compound	case	method	remark	result
H interstitial in amorphous In-Sn-O (In:Sn = 5:1)	sample-averaged	HSE06 + transition-state theory with r2SCAN prefactors	a learned potential made the glass; the activation energy is too high, to judge by measurements on In-Ga-Zn oxides	Arrhenius E_a of defect diffusivity D, charge +1, 100–400 °C 1.31 eV
interstitial H in amorphous In2O3 (in cells of 150 atoms)	number of atoms: 150, sample index: 4	HSE06 + transition-state theory with r2SCAN prefactors	a learned potential made the glass; the activation energy is too high, to judge by measurements on In-Ga-Zn oxides	Arrhenius E_a of defect diffusivity D, charge +1, 100–400 °C 1.22 eV; log10 of the diffusion prefactor in cm²/s (charge +1, 100 to 400 °C) -1.3